Calculated properties

[PET-MAD-S 1.6+D3(BJ) (machine-learned potential)] AlIn₂N₃ [P3m1], neutral V_N defect (site 6 of 6), relative to the pure elements, supercell of 48 atoms: formation energy = 3.25 eV
[r2SCAN meta-GGA] InSn [P6₃/mmc]: computed VBM–CBM gap = 0.00 eV [measured: InSn (phase not stated): band gap 0 eV (a metal, no gap)]
[PBE+D3(BJ)] NbSTe [R3m], sheet, 2 layers: N(E) within ~0.2 eV of EF = 1.044 states/eV per atom
[GGA-PBEsol] LuMg₈Rb₂Sb₈Y [C2/m] (remark: doubtful: the gap is so narrow that the bands may be inverted): harmonic mean of the directional hole effective masses = 0.183 m_e
[RPBE] GaMgO₄Sc [R3m]: computed VBM–CBM gap = 3.44 eV
[GGA-PBEsol] CrN₅Zr₄ [Immm], (010) facet, slab thickness = 9.0 Å: γ_surf = 1.43 J m-2
[HSE06@PBE] ordered Ge₀.₂₅Si₀.₇₅ [R3m], (112̄0) facet, H-terminated 9.7 Å slab: IP = 4.95 eV
[DFT-LDA] antiperovskite CInSc₃ [Pm3̄m]: N(E) within ~0.4 eV of EF = 0.335 states/eV per atom